At the DFT (r2SCAN) level, a B2 LiHg(110) slab (9.2 Å film) shows a work function of 3.52 eV.
At the DFT (LDA) level, an ordered In₀.₅Ga₀.₅N(112̄0) slab [P3m1, trigonal] (8.4 Å film) (remark: doubtful: it includes the strain energy of another functional's geometry) shows a surface energy of 1.54 J/m2.
At the DFT-PBEsol level, a B20 OsSi(001) slab (4.7 Å film) shows a surface energy of 2.74 J/m2.
At the DFT (LDA) level, an ordered Zr₀.₅Ti₀.₅S(110) slab [P4mm, tetragonal] (4.9 Å film) (remark: doubtful: it includes the strain energy of another functional's geometry) shows a surface energy of 0.78 J/m2.
According to MACE-MPA-0 (machine-learned potential), ZrMoN₂ [P6̄m2, hexagonal] (remark: doubtful: it relaxed to a cell whose proportions differ from the given one's by over 8%; without LO-TO splitting) has a highest zone-center phonon frequency of 461 cm-1.
At the PBE0+D3(BJ) level, a Na₃Ag₂Cl₅(010) slab [Immm, orthorhombic] (8.3 Å film) shows an electron affinity of 2.05 eV.
According to PET-OMAD-S (machine-learned potential), ordered KBa₁.₅SrCa₀.₅ [R3m, rhombohedral] has a shear modulus (Hill average) of 3.74 GPa, a Young's modulus (Hill average) of 9.70 GPa, an elastic constant C11 of 14.79 GPa, an elastic constant C12 of 5.82 GPa, an elastic constant C13 of 3.66 GPa and an elastic constant C33 of 16.44 GPa.
According to DFT (r2SCAN), an ordered PbTe₀.₅S₀.₅(112̄0) slab [R3̄m, rhombohedral] (6.5 Å film) has an electron affinity of 4.39 eV.
According to PET-MAD-S 1.6 (machine-learned potential), ordered In₀.₇₅Al₀.₂₅Te [Cmcm, orthorhombic] has a formation energy of -0.44 eV/atom.
According to DFT-PBEsol, ordered In₀.₈Al₀.₂P₀.₈As₀.₂ [R3m, rhombohedral] has a lattice constant a of 4.127 Å, a lattice constant c of 50.61 Å, a density of 4.573 g/cm³, a mean distance to the nearest neighbour of 2.500 Å and a shortest distance between two atoms of 2.360 Å.
At the DFT (LDA) level, Ir₂PdZnB₂ [Cc, monoclinic] shows a density of states within about 0.4 eV of the Fermi level of 0.289 states/eV per atom.
According to PBE+D3(BJ), ordered Sb₂S₁.₅Se₁.₅ [Pmc2₁, orthorhombic] has a lattice constant a of 3.915 Å, a lattice constant b of 11.13 Å and a lattice constant c of 11.31 Å.
At the DFT (r2SCAN) level, Ti₅VN₆ [C2/m, monoclinic] shows a lattice constant a of 13.01 Å, a lattice constant b of 2.984 Å, a lattice constant c of 5.960 Å, a density of 5.519 g/cm³, a mean distance to the nearest neighbour of 2.087 Å and a β of the conventional cell of 103.2 °.
According to r2SCAN+rVV10, Zr₃TaSe₈ [P2/m, monoclinic] has a density of states within about 0.4 eV of the Fermi level of 0.261 states/eV per atom.
According to HSEsol, the (11-20) surface of Sn2SeTe [R-3m] (4.3 Å film) has an electron affinity of 3.56 eV.
At the DFT-PBE level, Rh₃Ni₂ [C2/m, monoclinic] shows a volume of 12.9 Å³/atom.
According to DFT-PBE, a CaTlScN₂(112̄0) slab [R3m, rhombohedral] (3.4 Å film) has an ionization energy of 3.00 eV.
At the DFT-PBEsol level, Vac_{Mn}[0] in pyrophanite (MnTiO₃) (40-atom cell, from the pure elements) (remark: doubtful) shows a formation energy of 1.72 eV.
According to PET-OMat-S+D3(BJ) (machine-learned potential), Vac_{S}[0] (site 1 of 3) in Cd₆S₃Se₂Te [Cm, monoclinic] (36-atom cell, from the pure elements) has a formation energy of 2.72 eV.
At the PET-MAD-S 1.6 (machine-learned potential) level, a HfTiN(100) slab [Pmn2₁, orthorhombic] (6.3 Å film) shows a surface energy of 2.61 J/m2.
According to DFT-PBEsol, W substituting for V in RbVF3 [Pm-3m] (1 in 8) has a net spin moment of the cell of 0.926 μB and a largest spin moment on one atom of 2.551 μB.
In the lab, bulk In0.5Ga0.5Sb (alloy, F-43m) shows a band gap of 0.34 eV. At the DFT (r2SCAN) level, an ordered In₀.₅Ga₀.₅Sb(112̄0) slab [P3m1, trigonal] (9.1 Å film) shows a calculated smallest direct gap of 1.369 eV.
At the DFT (r2SCAN) level, Y₄Ti₃SnO₁₄ [R3̄m, rhombohedral] shows a lattice constant a of 7.205 Å, a lattice constant c of 17.62 Å, a density of 5.296 g/cm³, a mean distance to the nearest neighbour of 2.031 Å and a mean distance from Ti to its 6 nearest neighbours of 1.962 Å.
At the DFT-PBEsol level, In₆P₃BiSb₂ [Cm, monoclinic] shows a density of states within about 0.4 eV of the Fermi level of 0.095 states/eV per atom.
According to PBE+D4, Sᵢ[0] in ordered GaSe₀.₇₅S₀.₂₅ [P3m1, trigonal] (under -2.4% of biaxial strain in the (0001) plane, 32-atom cell, from the pure elements) (remark: doubtful: it includes the strain energy of another functional's geometry) has a formation energy of 1.43 eV.
At the DFT-PBE level, the (010) surface of Al3Ga3As4Sb2 [Cm] (6.3 Å film) (remark: doubtful) shows a work function of 4.68 eV.
According to MS2, AlGa3Sb4 [P-43m] (remark: doubtful: it includes the strain energy of another functional's geometry) has an energy of mixing from GaSb and AlSb in the F-43m structure of 1.419 meV/atom.
According to r2SCAN+D3(BJ), a beta-MoSi₂(112̄0) slab [P6₂22, hexagonal] (6.1 Å film) has a calculated band gap of 0.00 eV.
According to PET-OMAD-S (machine-learned potential), a W₂AlSi₃(110) slab [P4mm, tetragonal] (9.1 Å film) has a surface energy of 2.40 J/m2.
At the DFT-PBEsol level, TiRuGe [P4/nmm] shows a formation energy of -0.56 eV/atom.
At the DFT-PBE level, ordered MgGe₀.₅Sn₀.₂₅Si₀.₂₅N₂ [P1, triclinic] shows a volume of 12.3 Å³/atom.
According to DFT-PBE, In₄NPAs₂ [Cm, monoclinic] (remark: doubtful) has an elastic Debye temperature of 253.0 K.